* LiMgGa (P-62m): r2SCAN, from the optical spectrum ωp,intra 5.03 eV
* Ba2RhO4 (I4/mmm): r2SCAN, from the optical spectrum ωp,intra 2.60 eV
* KBaBi2O6 (Fm-3m): r2SCAN, from the optical spectrum ωp,intra 3.98 eV
* Ag44O15 (P-42m), wavelength: 555, thickness: 200: r2SCAN, from the optical spectrum ωp,intra 2.35 eV
* NaTh2S6 (Pmm2): r2SCAN+rVV10, from the optical spectrum ωp,intra 2.75 eV
* SrCa2Rh (Cmcm): r2SCAN, from the optical spectrum ωp,intra 2.98 eV
* Hg2AuNbF6 (P-31m): r2SCAN, from the optical spectrum ωp,intra 5.25 eV
* Au4Sn5 (Imm2): r2SCAN+rVV10, from the optical spectrum ωp,intra 5.69 eV
* LiMg2Ga2 (P4/mbm): r2SCAN, from the optical spectrum ωp,intra 6.33 eV
* BaBi2Sb (P42/mmc): r2SCAN, from the optical spectrum ωp,intra 4.43 eV
* WMoO4 (P21): r2SCAN, from the optical spectrum ωp,intra 2.30 eV
* ZrSiI (P4/nmm): r2SCAN+rVV10, from the optical spectrum ωp,intra 3.20 eV